Task: estimate the r2SCAN+rVV10//rev-vdW-DF2 result for the reaction Ir(cod)(Cp)* + H* → Ir(cod)* + CpH* on Ir(211) precovered with 5.5 H per nm² (1.82 nm² cell, cod: 1,5-cyclooctadiene) (remark: the same calculation in rev-vdW-DF2 missed its lab check on clean surfaces' barriers; an adsorbate's ring lies on the surface, and has nearly left its metal; the barrier may be far too high, as the path may not begin at the reactant's lowest pose; the path may rise further; the barrier may be too low, as DFT didn't follow the whole path; only an estimate, as no saddle converged).
Answer: Ea relative to separately adsorbed reactants 1.88 eV

Q: What does rev-vdW-DF2 give for the reaction H2O* + Cl* → HCl* + OH* on Rh(100) (remark: this method missed its lab check; only an estimate, as no saddle converged; a reactant or product has no intact minimum)?
A: The Ea relative to separately adsorbed reactants is 1.75 eV.

Task: estimate the rev-vdW-DF2 result for the reaction MoH2Cp2* + H* → MoHCp2* + H2* on Mo(321) precovered with 10.8 H per nm² (1.67 nm² surface supercell) (remark: this method missed its lab check on clean surfaces' barriers; an adsorbate's ring lies on the surface, and has nearly left its metal; the barrier may be too high, as the path starts above the reactants' lowest state).
Answer: Ea relative to separately adsorbed reactants 2.25 eV

Task: estimate the RPBE//rev-vdW-DF2 result for the reaction Ru(C2H5)Cp(CO)2* + O* → Ru(C2H5)(CO)2* + cyclo[CH(O)CHCHCHCH]* on Ru(10-11) (remark: the saddle is only one stage's, and another may be higher; the barrier may be far too high, as the path may not begin at the reactant's lowest pose; DFT didn't follow the whole path).
Answer: Ea relative to separately adsorbed reactants 1.52 eV